Simulation summary

[DFT-r2SCAN] RhRu₂ (space group Cmcm): absorptive part of the interband relative permittivity at 3 eV = 32, absorptive part of the interband relative permittivity at 5 eV = 7.5
[DFT-r2SCAN] SnZnIrSr (space group R3m): atomic volume = 24.1 Å³ per atom
[DFT-r2SCAN] CsV₃O₁₂Te₂ (space group P6₃): band gap pressure coefficient = -6.2 meV/GPa, computed derivative of the band gap with respect to ln V = 0.27 eV, computed direct-gap volume deformation potential a_V = 0.15 eV, incompressibility K = 44.4 GPa
[r2SCAN+U] PtMn₂O₆ (space group P321): absolute value of the spin moment μ_S at the Mn site (SOC included) = 2.60 μB
[DFT-r2SCAN] AgPdYCa (space group F4̄3m): σ_abs/V for a small spherical nanoparticle in water at λ = 400–700 nm = 36 μm²/μm³, σ_abs/V for a small spherical nanoparticle in water at λ = 700–1350 nm = 8.4 μm²/μm³
[DFT-r2SCAN] NpPdAgO₆ (space group C2/c): nearest-neighbour Np–O distance = 1.99 Å, nearest-neighbour Pd–O distance = 2.00 Å, nearest-neighbour Ag–O distance = 2.16 Å
[r2SCAN+rVV10] WTaSe₄ (space group Pm): electron effective mass = 0.40 m_0
[DFT-r2SCAN] Hf6PdSn2 (space group P-62m): hafnium 5d density of states at the Fermi energy per eV per hafnium atom = 0.76, palladium 4d density of states at the Fermi energy per eV per palladium atom = 0.14, tin 5s density of states at the Fermi energy per eV per tin atom = 0.010, tin 5p density of states at the Fermi energy per eV per tin atom = 0.18